DFT results

Calculations on the (010) surface of IrSbS (space group Pca21) (12.0 Å film) with PBEsol yield an E_surf of 1.67 J/m^2.
Calculations on substitutional S on the Cl site in K4HClBr2 (space group P2/m) (1/4 substitution) with HSE06 (remark: doubtful: differences from other cells or methods may come from unequal k-meshes, smearings or other settings) yield a maximum atom-resolved spin moment of 0.851 μ_B.
Calculations on a neutral Ni-on-Pt antisite in Co2PtNi2Al3 (space group Cmmm) (32-atom cell, from the pure elements) with r2SCAN yield a formation enthalpy of 0.39 eV.
Calculations on a neutral Al-on-Ga antisite (site 1 of 3) in Sr2ZnGa4Al3 (space group P-4m2) (30-atom cell, from the pure elements) with WC (remark: doubtful: it includes the strain energy of another functional's geometry) yield a formation enthalpy of 0.26 eV.
With r2SCAN, we obtain for Bi substituting for Cu in chalcopyrite CuAlS2 (space group I-42d) (1 in 8) a substitution energy of 3.48 eV.
With BEEF-vdW, we obtain for Ti6Rh7Al16 (space group Fm-3m) a formation enthalpy of -0.73 eV per atom.
Calculations on BaAuZnIn (space group R3m) with PBEsol yield an elastic constant C13 of 28.16 GPa, an elastic constant C33 of 62.72 GPa, an elastic constant C44 of 12.98 GPa, a Voigt-Reuss-Hill Poisson ratio ν_VRH of 0.328, an aggregate compressional wave velocity VP of 3.037 km s⁻¹ and a transverse wave speed cT in a polycrystalline solid of 1.536 km s⁻¹.
With LDA, we obtain for ordered Hf0.75Ti0.25Se1.25Te0.75 (space group P3m1) an electronic density of states near the Fermi level (within about 0.4 eV) of 0.297 states/eV per atom.
Calculations on the (100) facet of CaCu2GeS4 (space group I-42m) (film thickness 8.7 Å) with PBEsol yield a CBM depth below vacuum of 3.90 eV.
With r²SCAN+SOC, we obtain for the (10-10) facet of ZrAuIn (space group P-62m) (film thickness 18.7 Å) a work function φ of 4.03 eV.
With r2SCAN, we obtain for the (0001) facet of Ni3Ti-type ZrPd3 (film thickness 20.7 Å) an E_surf of 1.79 J/m^2.
With HSE06, we obtain for Pt5ZnAl2 (space group Cmmm) an electronic density of states near the Fermi level (within about 0.4 eV) of 0.146 states/eV per atom.
Calculations on the (100) facet of Pb4CdTe5 (space group C2/m) (film thickness 3.9 Å) with r²SCAN+SOC (remark: doubtful: it includes the strain energy of another functional's geometry) yield an E_surf of 0.29 J/m^2.
With r²SCAN+rVV10, we obtain for the neutral Cu interstitial in ordered MoS0.5Se0.5Te (space group Pm) (36-site supercell, all Δμ = 0 relative to the elemental phases) a formation enthalpy of 1.22 eV.
Calculations on americium(III) chloride (AmCl3) (space group P63/m) with r2SCAN yield a maximum atom-resolved spin moment of 6.054 μ_B.
With PBEsol, we obtain for a neutral K-on-Cs antisite (site 3 of 3) in Cs3KAg2Sb2 (space group Pm) (32-atom cell, from the pure elements) a formation enthalpy of 0.15 eV.
Calculations on Ba2CaAu (space group R3m) with HSE06 yield an electronic density of states near the Fermi level (within about 0.4 eV) of 0.944 states/eV per atom.
With PBEsol, we obtain for substitutional Ni on the Co site in PuCo2Si2 (space group Fmmm) (1/12 substitution) an electronic density of states near the Fermi level (within about 0.4 eV) of 1.706 states/eV per atom, a cell spin magnetic moment of 0.000 μ_B and a maximum atom-resolved spin moment of 4.635 μ_B.
Calculations on the (11-20) facet of Sr2TeBr2 (space group P-3m1) (film thickness 9.5 Å) with r2SCAN yield an E_surf of 0.44 J/m^2.
With PBEsol, we obtain for the (110) facet of Sr2AgGa (space group P4/mmm) (film thickness 8.1 Å) a computed E_gap of 0.00 eV.
With PBEsol, we obtain for Sc3S2 (space group R-3c) an elastic constant C33 of 149.3 GPa, an elastic constant C44 of 38.13 GPa, a Voigt-Reuss-Hill Poisson ratio ν_VRH of 0.330, an aggregate compressional wave velocity VP of 6.436 km s⁻¹, a transverse wave speed cT in a polycrystalline solid of 3.239 km s⁻¹ and an elastic-constant Debye temperature TD of 403.4 K.
Calculations on substitutional Al on the Si site (site 1 of 2) in HfSiC2 (space group P63mc) (Al doping level: 8.33%) with PBEsol (remark: doubtful: the k-mesh, or the interpolation on it, may be too coarse) yield a cell spin magnetic moment of 0.372 μ_B and a maximum atom-resolved spin moment of 0.015 μ_B.
Calculations on Sb4SiS8 (space group F-43m) with r2SCAN yield an optical absorption threshold at 10 per micron of 2.154 eV, a 589 nm reflectivity of 35.69 %, a refractive index n (λ = 589 nm) of 3.918, an imaginary refractive index (589 nm) of 0.427, a refractive index n (λ = 193 nm) of 1.281 and an imaginary refractive index (193 nm) of 2.018.
Calculations on DyNbO4 (space group C2/c) with optPBE-vdW yield a magnetic moment per atom of 0.83 μB/atom.